Computed values

Q: What does r2SCAN+D3(BJ)-ATM give for Ge on the In site (GeIn) (site 2 of 2) in Ba-Ir-In compound BaIrIn2 [R3m, #160] (1 in every 16 substituted)?
A: The electronic DOS in a window of about ±0.4 eV centered on the Fermi energy is 0.505 states/eV per atom.

Task: estimate the MS1 result for Ti2Ag [I4/mmm].
Answer: electronic DOS in a window of about ±0.4 eV centered on the Fermi energy 0.708 states/eV per atom

Task: estimate the r2SCAN result for a substitutional La atom (LaTi) in α-Ti (1 in every 36 substituted).
Answer: electronic DOS in a window of about ±0.4 eV centered on the Fermi energy 1.179 states/eV per atom

Task: estimate the r2SCAN result for the Ru-Co compound Ru2Co [P-3m1, #164].
Answer: electronic DOS in a window of about ±0.4 eV centered on the Fermi energy 1.171 states/eV per atom, spin polarization near the Fermi level -15.70 % and highest spin magnetic moment among all atomic sites 1.981 μ_B

Q: What does LDA give for MoSi2C3 [P63mc]?
A: The electronic DOS in a window of about ±0.4 eV centered on the Fermi energy is 0.312 states/eV per atom.

Q: What does r2SCAN+SOC give for Ag on the Rh site (AgRh) in Y-Rh-Pt compound YRhPt [C2/m, #12] (1 in every 12 substituted)?
A: The electronic DOS in a window of about ±0.4 eV centered on the Fermi energy is 0.700 states/eV per atom.

Task: estimate the PBEsol result for a neutral Pt vacancy (VPt) (site 4 of 4) in Nb-Pt-Zn compound NbPt9Zn2 [P4/mmm, #123] (24-atom simulation cell).
Answer: electronic DOS in a window of about ±0.4 eV centered on the Fermi energy 0.627 states/eV per atom

Task: estimate the AM05 result for Sb substituting for Si (site 1 of 2) in SrCaAuSi3 [Fmmm] (1 in 12).
Answer: electronic DOS in a window of about ±0.4 eV centered on the Fermi energy 0.255 states/eV per atom

Q: What does PBEsol give for Au on the Pt site (AuPt) in Ru-Pt-Ni compound RuPtNi2 [P4/mmm, #123] (1 in every 8 substituted)?
A: The electronic DOS in a window of about ±0.4 eV centered on the Fermi energy is 1.278 states/eV per atom.

Task: estimate the SOGGA result for a neutral Cu vacancy (VCu) in barium lanthanum copper oxide BaLaCuO4 [I4mm, #107] (35-atom simulation cell).
Answer: electronic DOS in a window of about ±0.4 eV centered on the Fermi energy 0.311 states/eV per atom

Task: estimate the AM05 result for a neutral Re antisite on the W site (ReW) in tungsten rhenium oxide W2ReO9 [Cmmm, #65] (24-atom simulation cell).
Answer: electronic DOS in a window of about ±0.4 eV centered on the Fermi energy 0.264 states/eV per atom

Q: What does PBEsol give for the palladium telluride Pd3Te4 [C2/m, #12]?
A: The electronic DOS in a window of about ±0.4 eV centered on the Fermi energy is 0.490 states/eV per atom, the Hill-averaged shear modulus G_H is 26.35 GPa, the VRH Young's modulus is 72.01 GPa, the Poisson's ratio (Voigt–Reuss–Hill average) is 0.366, the polycrystalline longitudinal sound velocity is 3.797 km s⁻¹ and the isotropic aggregate V_S is 1.744 km s⁻¹.